Simulation summary

1. W3Ir (space group Pm-3n): LDA (remark: without LO-TO splitting) top optical phonon 261 cm-1
2. K2Li4LaAcAs4 (space group C2/m, monoclinic), -0.5% biaxial strain in the (001) plane: GGA-PBEsol volume 24 Å³/atom
3. Mn2GeTe4 (space group I-42m, tetragonal): r²SCAN (remark: doubtful: it relaxed to a cell whose proportions differ from the given one's by over 8%) energy of formation -0.4 eV/atom
4. ZrNbSe4 (space group I-4m2, tetragonal), -0.5% uniaxial strain along [001]: PET-OMAD-S (machine-learned potential) energy relative to the unstrained cell 0.123 meV/atom, uniaxial stress, positive in tension -0.351 GPa
5. KCaP (space group P4/nmm): PBEsol on HSE06 bands+SOC electron mobility at 300 K (mean over directions) 78.53 cm²/(V s), electron mobility at 300 K (in the basal plane) 82.21 cm²/(V s), electron mobility at 300 K (along c) 71.19 cm²/(V s)
6. BaSrMgWO6 (space group F-43m, cubic): MS1 volume 13 Å³/atom
7. SrBa3S4 (space group R-3m): HSE calculated band gap 3.2 eV
8. Ca4Pd4MgZn (space group C2/m, monoclinic): r²SCAN density of states within about 0.2 eV of the Fermi level 0.387 states/eV per atom
9. Cu2MoBr6 (space group R-3, rhombohedral), +1.2% biaxial strain in the (0001) plane: optB86b-vdW net moment 0.2 μB/atom
10. HfIn (space group P21/m, monoclinic), on the lattice of NbIn: HSE calculated band gap 0.0 eV
11. AgCu2I4 (space group P-42m), +1.2% biaxial strain in the (001) plane: r²SCAN calculated band gap 0.0 eV
12. NbV3C4 (space group Pm-3m, cubic): GGA-PBEsol density 6.486 g/cm³, mean distance to the nearest neighbour 2.111 Å, lattice constant a 4.221 Å, mean distance from the Nb site to its 6 nearest neighbours 2.111 Å